DFT results

2H-MoS2 (space group P63/mmc) with F replacing 1% of the S atoms (3.7×10²⁰ cm⁻³), bulk layered, fixed cell of the undoped crystal (r2SCAN+rVV10), periodic neutral dopants, mirror-only m site, SOC excluded; TASK on r²SCAN+rVV10 geometries (remark: not checked against measurements; another form is close in energy, and other methods may prefer it; the conduction band edge is ill-defined); shift on doping of the fourth-lowest level into which the conduction band edge splits (majority spin) 0.158 eV; spectral weight of the fourth-lowest level into which the conduction band edge splits (majority spin) 10 %